Calculated properties

Task: estimate the r²SCAN+rVV10 result for the (110) surface of Zr5Ru4Ni [P4/mmm] (9.1 Å film) (remark: doubtful: it includes the strain energy of another functional's geometry).
Answer: surface energy σ 2.3 J m-2

Q: What does HSE06 give for Si_{Al} (site 2 of 4) in Al4In2P3Sb3 [P3m1] (25% Si substitution)?
A: The theoretical gap between the highest occupied and lowest unoccupied levels is 0.000 eV.

Q: What does PBEsol give for P substituting for As (next to 6 Rh and 3 Sc) in ScRhAs [P31m] (1 in 9)?
A: The density of states N(E) averaged over approximately EF ± 0.4 eV is 0.655 states/eV per atom.

Q: What does PET-OMat-S (machine-learned potential) give for the (110) ZnCoTi2 surface [P4/mmm] (slab thickness = 10.6 Å)?
A: The surface energy σ is 1.6 J m-2.

Task: estimate the PET-OMat-S (machine-learned potential) result for SnPb2Mg2S5 [R3m].
Answer: volume 23 Å3/atom

Task: estimate the SOGGA result for neutral Ga_{Si} in Ga3BaSi [I4mm] (cell size N_atoms = 45).
Answer: density of states N(E) averaged over approximately EF ± 0.4 eV 0.277 states/eV per atom

Q: What does r2SCAN give for the (001) MoNb2Ti4 surface [P-1] (slab thickness = 18.1 Å)?
A: The mean nearest-neighbor separation is 2.647 Å, the distance between the top and bottom atomic planes of the slab is 16.89 Å and the shortest interatomic contact is 2.561 Å.

Q: What does SCAN+rVV10 give for Au_{Sn} in cubic SnNb3 (substituted fraction x = 1/8) (remark: doubtful: it includes the strain energy of another functional's geometry)?
A: The ΔE_sub is 0.3 eV.

Task: estimate the PBEsol result for the (110) Ga2NP surface [Pmc21] (slab thickness = 12.1 Å).
Answer: ionization energy 5.3 eV

Task: estimate the LDA result for a sheet of HPbOI [C2/m] (2-layer).
Answer: cleaving energy 0.5 J m-2

Q: What does r2SCAN give for the (010) surface of BeZnS2 [Pmc21] (12.5 Å film)?
A: The conduction band minimum below the vacuum level is 2.6 eV.

Q: What does PBEsol give for the (110) surface of Nb3SiN [Cmcm] (6.3 Å film)?
A: The density of states N(E) averaged over approximately EF ± 0.2 eV is 0.719 states/eV per atom.